Simulation summary

calcium fluoride (CaF₂) (No. 70) by DFT-PBE => calculated least direct gap 5.68 eV [expt.: CaF2 (fluorite, Fm-3m): smallest direct gap = 11.7 eV (single crystal, Γ15-Γ1 interband transition, above exciton peak, reflection spectra)]
CoSrF₆ (No. 166) by r²SCAN+U => calculated least direct gap 2.06 eV
CoBe₃O₄ (No. 121) by r²SCAN+U => calculated least direct gap 3.93 eV
CuNaSe (No. 129) by hybrid DFT (HSE06) => calculated least direct gap 1.24 eV
Tm₂CaSe₄ (No. 10) by hybrid DFT (HSE06) (remark: 4f levels left out) => calculated least direct gap 1.89 eV
KCuN₂O₆ (No. 148) by DFT (r2SCAN) => calculated least direct gap 0.87 eV
ZnAl2O4 spinel (Fd-3m) by hybrid DFT (HSE06) => calculated least direct gap 5.99 eV
BiYSe₃ (No. 160) by hybrid DFT (HSE06) => calculated least direct gap 1.57 eV
InZn₂CuS₄ (No. 31) by hybrid DFT (HSE06) => calculated least direct gap 2.09 eV, density 4.38 g/cm³, energy above competing phases 6 meV/atom
TaAgTl₂Te₄ (No. 121) by hybrid DFT (HSE06) => calculated least direct gap 1.20 eV
rubidium hexafluorotitanate (Rb₂TiF₆) (No. 164) by hybrid DFT (HSE06) => calculated least direct gap 7.23 eV
Zr₂GaZn₂N₅ (No. 160) by hybrid DFT (HSE06) => calculated least direct gap 3.52 eV